Computed values

Calculations on W2Co3Ag3 (Amm2) with PET-OMat-S (machine-learned potential) (remark: without LO-TO splitting) yield a highest optical phonon frequency at Γ of 254 cm⁻¹.
With PET-OMat-S (machine-learned potential), we obtain for RuRhNiCu (Cmm2) a ΔEf of 0.27 eV atom⁻¹.